Calculated properties

DFT-r2SCAN gives HfNiIr [P63/mmc] a field gradient Vzz (Ir) of -23.5 ×10²¹ V/m², a field gradient's asymmetry (Ir) of 0.00, a quadrupole coupling size (Ir) of 464 MHz and a highest NQR line (Ir) of 232 MHz.
r2SCAN+rVV10 and r2SCAN predicts that Ag2CdSnSeS3 [Cm] has a hole polaron mass of 0.64 m_e.
DFT-r2SCAN gives HfIr4Sn6 [I-42m] a quadrupole coupling size (Ir) of 108 MHz and a highest NQR line (Ir) of 54.2 MHz.
r2SCAN+rVV10 predicts that Rb2Cu2AuBr6 [C2/m] has a field gradient Vzz (Au) of 18.2 ×10²¹ V/m², a field gradient's asymmetry (Au) of 0.02, a quadrupole coupling size (Au) of 241 MHz and a highest NQR line (Au) of 121 MHz.
DFT-r2SCAN gives Ti5WPd4 [P4/mmm] a spin wave stiffness of 588 meV Å² and an exchange stiffness of 2.1 pJ/m.
DFT-r2SCAN gives Sr4MgZn2 [R-3m] a plasma frequency of 1.74 eV, a rms Fermi velocity of 2.58 ×10⁵ m/s, a resistivity times mean free path of 47.2 ×10⁻¹⁶ Ω m², a lowest plasma frequency of 1.65 eV, a highest plasma frequency of 1.90 eV and a resistivity times mean free path along best axis of 42.3 ×10⁻¹⁶ Ω m².
DFT-r2SCAN predicts that the Mössbauer signal from 197Au nuclei in Pd6AuIn [C2/m] has a quadrupole splitting (Au) of -0.09 mm/s, a field gradient Vzz (Au) of -0.86 ×10²¹ V/m² and a field gradient's asymmetry (Au) of 0.03.
DFT-r2SCAN gives Sc4TiPd5 [P4/mmm] a mean field temperature of 54 K, a Curie Weiss temperature of 54 K and a magnon bandwidth of 47 meV.
DFT-r2SCAN gives V6Ru5Pt [Immm] a net moment of 0.56 μB/atom.
DFT-r2SCAN predicts that VRhP [P-62m] has a Curie Weiss temperature of -594 K.
r2SCAN+rVV10 gives La4GeP2 [Cmcm] a plasma frequency of 1.94 eV, a rms Fermi velocity of 2.87 ×10⁵ m/s, a resistivity times mean free path of 40.0 ×10⁻¹⁶ Ω m², a lowest plasma frequency of 0.45 eV, a highest plasma frequency of 2.50 eV and a resistivity times mean free path along best axis of 23.4 ×10⁻¹⁶ Ω m².
r2SCAN+rVV10 gives IrMoSe4 [P1] an electron mass within layers of 2.1 m_e, an electron density of states mass of 5.6 m_e, an effective density of conduction states at 300 K of 3.3e+20 per cm³, a distance to the next conduction band of 0.13 eV, a hole mass of 1.8 m_e and a hole mass within layers of 1.6 m_e.
r2SCAN with HSE06 band edges predicts that the Zr(Hf) defect in m-HfO2 (optimal growth conditions for forming the defect) (remark: further charges may be stable) has a formation energy with Fermi level in mid gap of 0.01 eV.
r2SCAN+U+rVV10 predicts that HgInVCl6 [C2] has a field gradient Vzz (Hg) of -2.05 ×10²¹ V/m², a field gradient's asymmetry (Hg) of 0.08, a quadrupole coupling size (Hg) of 19.2 MHz and a highest NQR line (Hg) of 9.62 MHz.
DFT-r2SCAN gives Co2IrSb6 [P-31m] a quadrupole coupling size (Ir) of 40.2 MHz and a highest NQR line (Ir) of 20.1 MHz.
DFT-r2SCAN predicts that migration of the Hf interstitial in α-quartz GeO2 [P3121] (charge state +2) (remark: only the highest hops were relaxed with spin polarisation) has a migration barrier (at least along [0 0 1]) of 2.10 eV.
DFT-r2SCAN gives YMnInSe3 [Cmcm] a slowest magnon speed of 1.4 km/s.
DFT-r2SCAN gives Nb2Ni9Au [P4/mmm] a field gradient Vzz (Au) of -1.53 ×10²¹ V/m² and a field gradient's asymmetry (Au) of 0.00.
r2SCAN and PBEsol+U predicts that CeMg2H7 [P41212] has a strongest infrared line of 711 cm-1, a strongest infrared line's intensity of 4849 km/mol, a total infrared intensity of 24795 km/mol and a highest polar longitudinal frequency of 1333 cm-1.
DFT-r2SCAN gives Ca2IrGa2 [C2/m] a field gradient Vzz (Ir) of 10.5 ×10²¹ V/m², a field gradient's asymmetry (Ir) of 0.49, a quadrupole coupling size (Ir) of 207 MHz and a highest NQR line (Ir) of 108 MHz.
r2SCAN+rVV10 predicts that PtTe2(0001)/BP(111)B has a shortest distance across of 2.02 Å and an interface dipole of -0.45 eV.
r2SCAN + spin-orbit coupling predicts that PbVO(PO4) [P-1] has a magnetic anisotropy constant of 0.093 MJ/m³ and a magnetic anisotropy energy of 0.060 meV per magnetic atom.
r2SCAN+rVV10 gives La4IrTe3 [Cmmm] an elastic constant (C12) of 33.5 GPa, an elastic constant (C22) of 105 GPa and an elastic constant (C23) of 30.1 GPa.
r2SCAN + spin-orbit coupling gives Li2BiIrO6 [R3] an orbital moments (spins along c, Ir) of 0.067 μB and an orbital moments (spins along a, Ir) of 0.027 μB.
DFT-r2SCAN predicts that the Mössbauer signal from 197Au nuclei in ZrNiAu [I4mm] has a quadrupole splitting (Au) of -1.64 mm/s, a field gradient Vzz (Au) of -15.5 ×10²¹ V/m² and a field gradient's asymmetry (Au) of 0.00.
r2SCAN+rVV10 with HSE06 band edges predicts that Pbca ZnAs(010) on Pa-3 SrN2O6(110) has a valence offset (film less substrate) of 4.79 eV and a conduction offset (film less substrate) of -0.08 eV.
DFT-r2SCAN gives the Mössbauer signal from 193Ir nuclei in Ag2IrF7 [C2/c] a quadrupole splitting (Ir) of -8.10 mm/s, a field gradient Vzz (Ir) of -52.3 ×10²¹ V/m² and a field gradient's asymmetry (Ir) of 0.18.
r2SCAN + spin-orbit coupling predicts that Mn5Rh [Cmmm] has an orbital moments (spins along b, Rh) of 0.000 μB.
DFT-r2SCAN gives La6CoRu2Au [R3] a quadrupole coupling size (Au) of 289 MHz and a highest NQR line (Au) of 144 MHz.
DFT-r2SCAN predicts that the Mössbauer signal from 193Ir nuclei in Ti4IrS8 [C2/m] has a quadrupole splitting (Ir) of -0.64 mm/s, a field gradient Vzz (Ir) of -3.64 ×10²¹ V/m² and a field gradient's asymmetry (Ir) of 0.95.
GW (G0W0@r2SCAN) predicts that CuBe2GaTe4 [I-42m] has a theoretical band gap of 1.87 eV.
DFT-r2SCAN gives Zr2PtGa [P21/m] a field gradient Vzz (Pt) of 18.7 ×10²¹ V/m² and a field gradient's asymmetry (Pt) of 0.26.